Within r2SCAN molecular dynamics, the recoil ejection of F from the surface of fluorine-modified silicon (100) (starting surface: clean, p(2×2) asymmetric dimers, amount added: 13.5 atoms/nm²) (kick along the outward normal to the F atom, which has 1 F-Si bond to the surface and is outermost, 1.18 nm² cell at 0 K, one trajectory after a recoil of 7.563 eV) is found to have a normal translational energy E_n of F at time 6.35 fs of 6.16 eV, a normal translational energy E_n of F at time 13.66 fs of 4.23 eV, a normal translational energy E_n of F at time 22.48 fs of 2.68 eV, a normal translational energy E_n of F at time 33.31 fs of 1.66 eV, a normal translational energy E_n of F at time 46.34 fs of 1.08 eV and a normal translational energy E_n of F at time 61.37 fs of 0.79 eV.

An O atom (bonded to 1 In and 2 Ga; 2.79 Å from the defect) at an O vacancy holding one H (charge +1; as H on metal; the missing O was bonded to 2 In and 1 Ga; nearest metals Ga at 1.9 Å, In at 2.1 Å, In at 2.5 Å, Ga at 3.5 Å and In at 3.5 Å) in amorphous InGaZnO₄ cooled from the melt at 270 K/ps was studied in r2SCAN (remark: such values missed their lab check; a learned potential made the glass), where its oxygen-17 quadrupolar coupling C_Q equals 6.28 MHz and its asymmetry parameter η of the electric field gradient tensor equals 0.34.

An N atom (in C4H12N2Sn, which has no bond to the surface; bonded to 2 C and Sn; one of 2 alike) of reacted Sn(NMe2)4 (split into C4H12N2Sn (with no bond to the surface), C2H6N (on Si) and C3H9N (with CH3 from the slab, with no bond to the surface)) on SiO₂(101) (α-cristobalite, OSiMe3: 2.4 nm⁻², OH: 2.4 nm⁻²) (coverage 0.61 per nm²) was studied in PBEsol ΔSCF on r2SCAN+rVV10 geometries (remark: its lab check passed, but had no case like this; one of several forms of this termination; other products may be lower), where its binding energy E_b of the nitrogen 1s level with respect to the vacuum level of the surface without adsorbates (calibrated to one measured line) equals 402.02 eV.

Pt diffusing interstitially in GaN (gallium nitride) (path: the lowest for long-range travel within one plane, charge 0) was studied in PBEsol (remark: not checked against measurements), where its migration barrier equals 1.08 eV, its ΔV_m (> 0 if the migration barrier rises under compression) equals 0.9 Å^3, its ∂E_m/∂ε_biax in the (001) plane, tensile strain positive equals -44 meV/%, its lowest (signed) strain coefficient of the migration energy among orientations, under uniaxial tension along [100] equals -54 meV/% and its (∂E_m/∂ε)_max over orientations, uniaxial stress along [100], tension positive equals 63 meV/%.

Within HSE06-D3(BJ)//r2SCAN+rVV10, the reaction [I]* + Hf(NMe2)4 → NMe2* + [I]Hf(NMe2)3 (Hf(NMe2)4 = tetrakis(dimethylamido)hafnium) at a full inhibitor layer of iodoethane (bound by EtI → C2H5* + I*; 1.7 per nm²) on non-crystalline HfO₂ with 6.7 surface OH groups per square nanometer (1.19 nm² cell) (remark: not checked against measurements; crowded by its periodic images; from a constrained structure, not a true saddle; one patch of a glass that a learned potential made; the constraint may raise the top) is found to have an activation barrier from the adsorbed state of 0.45 eV.

brookite TiO2 with 1 Sn for Ti in 8 formula units (stress-free, space group P1) was studied in r2SCAN+rVV10 (remark: not checked against measurements; the brookite cell's phonons weren't tested), where its avg. bond distance for Ti equals 1.945 Å, its ECN of Ti equals 5.7, its avg. bond distance for Sn equals 2.040 Å and its ECN of Sn equals 6.

Within transition-state theory on r2SCAN+rVV10, the reaction [C5H4N]* + Hf(MeCp)2Me(OMe) → Me* + [C5H4N]Hf(MeCp)2(OMe)* (Hf(MeCp)2Me(OMe) = methoxo(methyl)bis(methylcyclopentadienyl)hafnium) at a full inhibitor layer of pyridine (bound by pyridine → C5H4N* + ½ H2; 4.7 per nm²) on bare Cu(111) (1.48 nm² cell, gas at 10 Pa) (remark: not checked against measurements; from a constrained structure, not a true saddle; with estimated vibrations) is found to have an Arrhenius activation energy of the surface reaction starting from the adsorbed state at 250 °C of 5.81 eV, a log10 of the attempt frequency for reaction from the adsorbed state in s⁻¹ at 250 °C of 11.6, a log10 of the forward rate constant from the adsorbed state (s⁻¹) at 250 °C of -44.4 and a log10 of the reactive sticking coefficient at 250 °C of -57.4.

Within transition-state theory on rev-vdW-DF2//r2SCAN+rVV10, the reaction Ru(tmm)(CO)3 → Ru(tmm)(CO)2* + CO* (Ru(tmm)(CO)3 = tricarbonyl(trimethylenemethane)ruthenium) at a full inhibitor layer of pyridine (bound by pyridine → pyridine*; 2.5 per nm²) on pristine Ru(0001) (1.57 nm² cell, gas at 10 Pa) (remark: not checked against measurements; from a constrained structure, not a true saddle; the inhibitors move aside, over an unknown barrier; the top may be a constrained point on the way into the layer; with estimated vibrations) is found to have a log10 of the site-normalised net rate (s⁻¹) at 150 °C, parallel reactions not considered of -14.6, a log10 of the site-normalised net rate (s⁻¹) at 250 °C, parallel reactions not considered of -12.1 and a log10 of the site-normalised net rate (s⁻¹) at 350 °C, parallel reactions not considered of -10.4.

A surface O atom (bonded to 3 Al, and to In of the adsorbate; 0.2 Å below the adsorbate-free surface's top heavy atom; one of 3 alike) beside reacted InMe3 (split into CH3In (on O) and 2 × CH3 (on Al)) on clean (0001)-oriented α-Al₂O₃ surface (coverage 0.73 per nm²) was studied in r2SCAN+rVV10 (remark: other products may be lower), where its d_min(O–Al) equals 1.78 Å, its length of the longest oxygen–aluminum bond equals 1.98 Å and its O–In(ads) bond length equals 2.17 Å.

OH on Mo(110) with 7.1 preadsorbed F atoms per nm² (1.12 nm² cell) was studied in rev-vdW-DF2, where its net QTAIM charge on the adsorbate equals -0.56 e, its adsorption-induced work function change equals -0.43 eV and its highest harmonic vibrational frequency of the adsorbate equals 3589 cm^-1.

Within B2GP-PLYP-D3(BJ)//ωB97X-D3(BJ), the gas-phase dissociative ionization e⁻ + StBu → (CH3)2CS + CH3⁺ + 2 e⁻ (parent molecule: tert-butanethiyl radical) (remark: not checked against measurements) is found to have a thermochemical threshold at 0 K of 11.07 eV.

Within HSE06, a Si dangling bond (backed by one Ge, one O and one Si) near the interface of HfO2/SiO2 on Si0.75Ge0.25(001) strained to Si (0.6 Å into the Si0.75Ge0.25 from interface 1, the upper (001) face of Si0.75Ge0.25 against SiO2, total charge 0, reaction: Si-H + H2O → Si-OH + H2) (remark: one path at one site in one model; not checked against measurements) is found to have a saddle-point energy measured from the neutral passivated site and a gas-phase H₂O molecule at infinite separation of 1.93 eV.

A Si atom (bonded to 4 O at 1.61 to 1.68 Å; 4.5 Å into the amorphous SiO2 from the electrode's outer plane) in a stack of Mo(110)/a-SiO₂/Mo(110) stack with 1.8 extra O atoms per nm² was studied in PBEsol ΔSCF on r2SCAN geometries (remark: atoms' shifts narrowly missed their lab check; one small model of the interface; the stack has a lower, rebuilt form; the shift's zero is unsure by a few tenths of an eV; the frozen core made Si's shifts 12% too large in test molecules), where its Si 2p binding energy shift relative to the average in amorphous SiO₂ at 3 to 5.5 Å from the metal equals 0.02 eV, its initial-state Si 2p binding-energy shift, referenced to the average in the a-SiO₂ at 3–5.5 Å from the metal equals 0.20 eV and its Si 2p final-state shift vs. the mean BE in a-SiO₂ at 3–5.5 Å from the metal equals -0.18 eV.

The reaction H(g) + H* → H2(g) (abstraction by a radical) at a surface C atom on 4H-SiC(000-1):H (0.98 nm² cell) was studied in transition-state theory on HSE06-D3(BJ)//r2SCAN+rVV10 (remark: r2SCAN+rVV10 missed its lab check on barriers), where its common logarithm of the barrier-crossing frequency per free site, in s⁻¹, from the gas at 1 Torr and 1100 °C equals 5.3 and its common logarithm of the barrier-crossing frequency per free site, in s⁻¹, from the gas at 1 Torr and 1350 °C equals 5.4.

Within r2SCAN, an In atom (bonded to 5 O at 2.01 to 2.27 Å) in amorphous In-Zn oxide (In:Zn = 2:1) (defect-free, quenched sample 1) (remark: such values missed their lab check, which had only other elements; a learned potential made the glass) is found to have a C_Q (e²qQ/h) of ¹¹⁵In of -258 MHz and an asymmetry parameter η of the electric field gradient tensor of 0.51.